Simulation summary

We ran r2SCAN meta-GGA on actinium oxide (No. 164) (under 8 GPa) (remark: without LO-TO splitting) and found that its highest zone-center phonon frequency is 441 cm-1. We ran DFT (PBEsol) on Hg2Cd2Mg2TeS5 (No. 5) (uniaxial [010] strain of -3%) (remark: without LO-TO splitting) and found that its highest zone-center phonon frequency is 336 cm-1. When Zn2RbBO3Cl2 (No. 155) is calculated with DFT (PBEsol) (remark: without LO-TO splitting), the highest zone-center phonon frequency is 1250 cm-1. When ZnPdRhHf (No. 119) is calculated with HSE06 hybrid DFT (remark: without LO-TO splitting), the highest zone-center phonon frequency is 186 cm-1.